DFT results

Compound	Symmetry	Theory	Rb–neighbour distance averaged over the 15 closest atoms [angstrom]
AuRbCsP	P2₁/m	DFT (r2SCAN)	3.898
RbKAuP	P21/m	hybrid DFT (HSE06)	3.757